Simulation summary

AlN, $\mathrm{Tc_{Al}}$, charge +1, spin 1/2, about Cs symmetry, nucleus: Al with 4 N at 1.87 to 1.91 Å, 3.16 Å from the atom with the most spin, mean of 2 alike
functional: r2SCAN on HSE06 geometries
²⁷Al nuclear quadrupole coupling constant (NQCC): 3.80 MHz
integrated spin magnetization in the atom's Voronoi volume: 0.006 electrons

gas-phase silylation reaction Sb(N(CH$_{3}$)$_{2}$)3 + SiH$_{4}$ → Sb(N(CH$_{3}$)$_{2}$)2(SiH$_{3}$) + HN(CH$_{3}$)$_{2}$
functional: transition-state theory with Eckart tunneling on ωB97M-V//ωB97X-D3(BJ)
remark: not checked against measurements
base-10 logarithm of the high-pressure-limit probability of reaction per collision at 100 °C: -20.6
base-10 logarithm of the high-pressure-limit probability of reaction per collision at 200 °C: -17.0
base-10 logarithm of the high-pressure-limit probability of reaction per collision at 300 °C: -14.6
base-10 logarithm of the high-pressure-limit probability of reaction per collision at 400 °C: -12.9

otherwise clean adatom-terminated Ge(111)(2×2), reaction Br* + H* → HBr(g) (recombinative desorption) at an adatom and the nearest rest atom (Ge-Br and Sn-H), 1.66 nm² slab cell
functional: RPBE//r2SCAN+rVV10
remark: r2SCAN+rVV10 missed its lab check on barriers
activation energy E$_{a}$: 0.90 eV
E$_{a}$,rev (from adsorbed products): 0.18 eV
overall energy barrier including desorption (largest rise from any state to a later one): 0.90 eV

α-Al$_{2}$O$_{3}$ in No. 167, ($\mathrm{Ge_{Al}}$ + $\mathrm{N_{O}}$) complex, charge -1, spin 1/2, about C1 symmetry, nucleus: O with 3 Al at 1.82 to 1.98 Å and 1 Ge at 1.98 Å, 1.98 Å from the atom with the most spin, mean of 2 alike
functional: DD-PBE0 on HSE06 geometries
remark: this charge is never the stable one
¹⁷O Fermi contact term: -135 MHz
anisotropic part b of the ¹⁷O hyperfine interaction (A∥ = a$_{iso}$ + 2b): -16.8 MHz
quadrupolar coupling constant χ of oxygen-17: 2.21 MHz
integrated spin magnetization in the atom's Voronoi volume: 0.104 electrons

single N atom adsorbed on clean NiAl(110)
functional: transition-state theory on r2SCAN+rVV10
remark: this method missed its lab check on barriers
site-to-site jump frequency per path along the easiest direction at 25 °C: 3.8e-13 s⁻¹
site-to-site jump frequency per path along the easiest direction at 100 °C: 4.6e-08 s⁻¹
site-to-site jump frequency per path along the easiest direction at 250 °C: 0.030 s⁻¹
site-to-site jump frequency per path along the easiest direction at 400 °C: 49 s⁻¹

reaction Ru(Me-amd)2(CO)2* → Ru(Me-amd)2(CO)* + CO* on Ru(10-15) precovered with 5.9 NH per nm², 1.69 nm² cell, Me-amd: N,N'-dimethylacetamidinate
functional: harmonic transition-state theory on r2SCAN+rVV10//rev-vdW-DF2
remark: the same calculation in rev-vdW-DF2 missed its lab check on clean surfaces' barriers; the layer rearranges into a higher form than its reference, and a lower one may exist; the search may have missed a lower arrangement of the layer; may be too fast, as any rise to the separated fragments isn't counted
log10(k$_{f}$/s⁻¹) at 200 °C: 8.8
log10(k$_{f}$/s⁻¹) at 300 °C: 9.5
log10(k$_{f}$/s⁻¹) at 400 °C: 10.0

α-As$_{2}$Se$_{3}$, $\mathrm{Li_{As}}$, 4e Wyckoff site, 3 Se neighbours, mean distance 2.42 Å
functional: HSE06
maximum stable charge state: 2 e
minimum stable charge state: -2 e

the first transition state in the aqueous cleavage of the Si-N bond of Si(OSi(OH)3)(OH)2-NHSiH3 (a cluster model of nitride with silica on it) by F⁻ with NH4⁺, 3 further explicit waters, etchant at 1 mol/L, its parts already together, associative path; at this point: Si-F forms
functional: B3LYP-D4/C-PCM
d(Si–N) for the bond to the leaving group: 1.706 angstrom
modulus of the imaginary frequency ω$_{i}$: 146 cm-1
length of the forming Si–F bond: 2.265 angstrom
entering group–reaction centre–leaving group angle: 78 degrees

B adsorbed on Al/Rh-terminated RhAl(110), B at its most stable site, 1.3 atoms/nm²
functional: rev-vdW-DF2
largest atomic displacement in the host lattice: 0.10 angstrom
E$_{strain}$(host): 0.22 eV

clean Ni(111), ordered monolayer of the amine C6H7N (R-NH2 → RNH2*, R = phenyl), coverage 3.21 molecules nm⁻², 1 per surface cell
functional: rev-vdW-DF2
remark: this kind of calculation missed its lab check; such tilts were far too large
inclination of the molecular tails to the surface normal: 48 degrees

amorphous phase of In-Ga-Zn-O with 5:1:6 cation stoichiometry, O atom (bonded to 1 In, 1 Ga and 2 Zn; to 1 In, 1 Ga and 1 Zn without the defect; 2.50 Å from the defect) at an O vacancy (charge +2; the missing O was bonded to 4 Zn; nearest metals Zn at 2.0 Å, Zn at 2.1 Å, Zn at 2.1 Å, Zn at 2.3 Å and Ga at 3.3 Å)
functional: HSE06 on r2SCAN geometries
remark: such values missed their lab check; a learned potential made the glass
¹⁷O quadrupole coupling constant (C_Q): -2.62 MHz

second transition state in the aqueous cleavage of the Ge-Ge bond of Ge(GeH3)2(OH)-GeH3 (a cluster model of germanium) by HF with H3O⁺, 3 further explicit waters, etchant at 1 mol/L, its parts already together, associative path; at this point: Ge-Ge breaks
functional: B3LYP-D4/C-PCM
internuclear distance of the scissile Ge–Ge bond to the leaving group: 3.402 angstrom
modulus of the imaginary frequency ω$_{i}$: 33 cm-1

Si(OH)$_{2}$F-CH$_{2}$SiH$_{3}$ (SiC or SiCO model cluster), Si-C bond cleavage by two HF in water, reactants plus 3 explicit H2O, preformed etchant complex conc. 1 M, associative mechanism, alt. to lowest path found
functional: LC-ωPBE-D3(BJ)/SMD//B3LYP-D4
remark: this method missed its lab check
effective activation Gibbs energy at 25 °C (maximum rise above the lowest preceding minimum, reactants included): 156.2 kJ/mol

gaseous SnMeBr3, name: tribromo(methyl)tin
functional: binary-encounter-Bethe (BEB) theory on G0W0 levels//ωB97X-D3(BJ)
remark: not checked against measurements
electron-impact total ionization cross section (TICS) at 12 eV: 0.866 Å²
electron-impact total ionization cross section (TICS) at 15 eV: 4.06 Å²
electron-impact total ionization cross section (TICS) at 20 eV: 9.13 Å²
electron-impact total ionization cross section (TICS) at 30 eV: 15.3 Å²
electron-impact total ionization cross section (TICS) at 50 eV: 19.3 Å²
electron-impact total ionization cross section (TICS) at 70 eV: 19.4 Å²

a shorted capacitor of tetragonal (P4mm) BaTiO3 (001) between Fe(001) electrodes, 16 cation planes thick, ending in TiO2 below and BaO above, bcc Fe strained to fit the film, abrupt single-domain model, polarized away from the top interface, planes counted from the interface that the polarization points away from
functional: r2SCAN+rVV10
remark: not checked against measurements
N(E$_{F}$) in cation plane 13: 0.0011 per eV per cation
N(E$_{F}$) in cation plane 14: 0.059 per eV per cation
N(E$_{F}$) in cation plane 15: 0.0027 per eV per cation
N(E$_{F}$) in cation plane 16: 0.19 per eV per cation

clean monoclinic ZrO$_{2}$(001), ordered monolayer of the amine C8H19N (R-NH2 → RNH2*, R = octyl)
functional: BEEF-vdW on rev-vdW-DF2 geometries
remark: this kind of calculation missed its lab check; at one density or more, includes a rearrangement of the surface
preferred areal density based on per-molecule energy (2.48 versus 3.73): 2.48 molecules/nm²

amorphous indium-gallium oxide (1:1 In:Ga), O atom (bonded to 1 In and 2 Ga; 3.84 Å from the defect) (the lower in coupling of 2 such) at an O vacancy with one H 2.4 Å away (charge -1; as H on metal; the missing O was bonded to 1 In and 2 Ga; the metals nearest to the vacant site are Ga at 1.3 Å, In at 1.9 Å, Ga at 2.2 Å, Ga at 3.6 Å and In at 3.6 Å)
functional: LAK on r2SCAN geometries
remark: such values missed their lab check; a learned potential made the glass; metals trap two of the electrons, and in HSE06 such forms are almost never as stable as charge +1
¹⁷O quadrupole coupling constant (C_Q): 4.50 MHz

bare, unpassivated (100) TiN, Si atom (in Cl3Si; bonded to 3 Cl, and to Ti of the surface) of the adsorbed product of the step SiCl3* → SiCl2* + Cl* (earlier: Si2Cl6 dissociates at its bond to SiCl3; SiCl3 = trichlorosilyl), surface concentration Γ = 0.86 nm⁻²
functional: r2SCAN on r2SCAN+rVV10 geometries
remark: the program warned about the relaxation's electronic state; the product may have lower forms
Q$_{Bader}$ of Si (ground state): 1.59 e
q$_{Bader}$(Si) with the core hole (hole charge included): 1.10 e
adsorbate Bader electron gain in the core-hole state (overstates charge transfer): 0.79

hydroxylated monoclinic HfO2(-111), with 2.3 terminal OH and 2.3 bridging OH per nm², band of the bend of OH bonded to two Hf (the lower in wavenumber of 2 such; one mode per cell) at the reacting site before the step OH* + MeSO3H → O3SMe* + H2O, 1.3 nm² cell
functional: rev-vdW-DF2
remark: such values missed their lab check in r2SCAN+rVV10
band position (harmonic approximation): 947 cm-1

subsurface S_i in Rh(100), S in its lowest-energy position at 2.15–4.3 Å depth, 1.7 atoms nm⁻²
functional: rev-vdW-DF2
ν$_{min}$(S) (lowest of 3 modes, fixed host): 334 cm-1
frequency ν of the second stiffest of the three localized S modes with the host held fixed: 336 cm-1
vibrational wavenumber of S in the frozen host (highest of its three modes): 434 cm-1

amorphous indium-gallium oxide (2:1 In:Ga), H atom (of a hydroxyl; nearest O at 0.970 and 2.38 Å; its O has Ga at 2.00 Å (which has 5 O), In at 2.30 Å (6 O), In at 2.50 Å (5 O)) at interstitial H (charge -1; as a hydroxyl; nearest metals Ga at 2.4 Å, In at 2.7 Å, In at 2.8 Å, Ga at 2.8 Å and In at 3.0 Å)
functional: LAK on r2SCAN geometries
remark: such values missed their lab check, which had only other elements; a learned potential made the glass; it may ionize in a larger cell; metals trap two of the electrons, and in HSE06 such forms are almost never as stable as charge +1
²H quadrupolar coupling constant (C_Q): 0.293 MHz
asymmetry η$_{Q}$ of the quadrupole coupling tensor: 0.04

Ga-Gd co-doped wurtzite AlN with 4.17% Ga and 4.17% Gd on the cation sites, no applied stress, one SQS realization with cell contents Al$_{44}$Ga$_{2}$Gd$_{2}$N$_{48}$
functional: r2SCAN+rVV10
average Born effective charge of Al perpendicular to the c axis: 2.55 e
mean Born dynamical charge of Al along [0001] or [001] (c axis): 2.70 e
average Born effective charge of Ga perpendicular to the c axis: 2.57 e
mean Born dynamical charge of Ga along [0001] or [001] (c axis): 2.61 e
average Born effective charge of Gd perpendicular to the c axis: 3.12 e
mean Born dynamical charge of Gd along [0001] or [001] (c axis): 3.29 e

amorphous indium-zinc oxide (1:5 In:Zn), Zn atom (bonded to 4 O; 3.20 Å from the defect) at an O vacancy (charge 0; the missing O was bonded to 4 Zn; nearest metals Zn at 1.7 Å, Zn at 1.7 Å, Zn at 1.8 Å, Zn at 2.4 Å and Zn at 3.2 Å)
functional: LAK on r2SCAN geometries
remark: such values missed their lab check; a learned potential made the glass
⁶⁷Zn C_Q: 17.1 MHz

Al(CH$_{3}$)F(ads) → Al(CH$_{3}$)(ads) + F(ads) on the Pt(111) surface
functional: optB88-vdW//rev-vdW-DF2
remark: this method puts whole depositions too far uphill; a bond is so stretched that an adsorbate may be little more than its pieces
surface reaction energy ΔE, each adsorbate in its own cell: 1.89 eV

NNb$_{2}$ in No. 162, vacancy-assisted vanadium migration, substitutional on the Nb site, paired with V_Nb
functional: optB86b-vdW on r2SCAN geometries
remark: the same calculation in r2SCAN missed its lab check
activation energy of diffusion at a fixed vacancy concentration: 2.80 eV

reaction Ni(dmap)2* → Ni(CH3N(CH3)CH2C(CH3)O)(dmap)* + H* on Ni/Si-terminated NiSi(111) precovered with 5.2 Cl per nm², 1.54 nm² cell, dmap: 1-dimethylamino-2-propoxide
functional: optB88-vdW//rev-vdW-DF2
remark: the same calculation in rev-vdW-DF2 missed its lab check on clean surfaces' barriers; the layer rearranges into a higher form than its reference, and a lower one may exist; the search may have missed a lower arrangement of the layer; it binds differently on the clean surface
transition-state energy relative to that on the clean surface, both referenced to the gas phase: 1.50 eV

cassiterite (O$_{2}$Sn), $\mathrm{Mn_{Sn}}$, charge +1, spin 2, about C2v symmetry, nucleus: Mn with 6 O at 1.85 to 2.05 Å, part of the defect and with the most spin
functional: r2SCAN on HSE06 geometries
remark: not checked against measurements
e²Qq/h (⁵⁵Mn): 2.17 MHz

gas-phase abstraction Ru(PhEt)(chd) + F → Ru(cyclo[C(CH2CH2)CHCHCHCHCH])(chd) + HF, PhEt: ethylbenzene, chd: 1,3-cyclohexadiene
functional: ωB97M-V//ωB97X-D3(BJ)
remark: this method missed its lab check on transition metals' reaction enthalpies
reaction enthalpy ΔH$_{r}$ (298 K): -138.3 kJ/mol
Δ$_{r}$G(100 °C, 1 bar): -146.1 kJ/mol
Δ$_{r}$G(200 °C, 1 bar): -148.7 kJ/mol
Δ$_{r}$G(300 °C, 1 bar): -151.6 kJ/mol
Δ$_{r}$G(400 °C, 1 bar): -154.5 kJ/mol

P at the coherent interface of Cu(111) with two sheets of h-BN, one solute atom per 0.66 nm², matched at 1:1 surface cells, rotated by 0°, BN strained by 0.7% and 0.7%
functional: r2SCAN+rVV10
remark: the same calculation in r2SCAN missed its lab check; an idealized interface, with no sites tried inside the BN
Rice-Wang change in work of separation per solute atom, solute on the Cu fracture surface (negative if embrittling): -0.01 eV
change in work of separation per area for cleavage that leaves the solute on copper: 0.00 J/m²

GaP, $\mathrm{Ti_{Ga}}$, charge -1, spin 1, about Td symmetry, nucleus: Ga with 4 P at 2.33 to 2.37 Å, 3.87 Å from the atom with the most spin, mean of 12 alike
functional: r2SCAN on HSE06 geometries
remark: the isotropic part lacks core polarization; in a test radical the isotropic part was over 25% off the all-electron value
isotropic hyperfine parameter a(⁶⁹Ga): 78.6 MHz
⁶⁹Ga anisotropic hyperfine parameter b (A∥ = a + 2b): 1.53 MHz

TiF$_{4}$* → TiF$_{3}$* + F* on Si-terminated C54-TiSi$_{2}$(111) with 5.9 I/nm² preadsorbed, simulation cell of 1.36 nm² in the surface plane
functional: harmonic transition-state theory on r2SCAN+rVV10//rev-vdW-DF2
remark: the same calculation in rev-vdW-DF2 missed its lab check on clean surfaces' barriers; the layer has a lower arrangement that the search missed; the surface itself rearranges; a lower path, on which other bonds change too, may exist; DFT didn't follow the whole path; may be too fast, as any rise to the separated fragments isn't counted
log10(k$_{f}$/s⁻¹) at 200 °C: -7.3
log10(k$_{f}$/s⁻¹) at 300 °C: -4.3
log10(k$_{f}$/s⁻¹) at 400 °C: -2.1
log10 of the reactive sticking probability at 300 °C, assuming no blocking by the layer: -16.9

polar o-phase (Pca21) ZrO$_{2}$(001) with RhAl(110) top and bottom contacts shorted together, 8 cation planes thick, CsCl-type RhAl strained to fit the film, abrupt single-domain model, polarization counted from cubic fluorite, polarized from bottom to top, with one O moved from the film's outermost layer into the electrode at the top interface, one per 80 Å², neutral cell
functional: r2SCAN+rVV10
remark: this method missed its lab check; an electrode reconstructed; the defect may be spread over several sites; includes a slide or shear of the stack
energy change on moving that oxygen atom into the electrode: 2.81 eV